{"formula": "bare TiN(100) slab", "case": "dicarbonyl(methylcyclopentadienyl)(nitrosyl)molybdenum adsorbed on a full inhibitor layer of acetic acid (bound by AcOH → C2H3O2* + ½ H2; 5.6 per nm²), less one molecule per cell,, slab cell with a surface area of 1.78 nm²", "xc": "r²SCAN+rVV10", "remark": "its electronic state is in doubt", "shortest distance from the molecule's O to the surface's Ti [Å]": 2.18, "h(Mo) of the precursor above the uppermost heavy atom of the unperturbed layer [Å]": 0.3, "Bader net charge of the adsorbate [e]": -0.10}